{"formula": "Hf3ZrO8", "sg": "Amm2", "case": "+3% biaxial strain in the (001) plane", "xc": "evGW0@r2SCAN", "calculated energy band gap [eV]": 5.73}
{"formula": "Ga3AlN2Sb2", "sg": "No. 6", "xc": "r2SCAN+D3(BJ)", "calculated energy band gap [eV]": 0.00}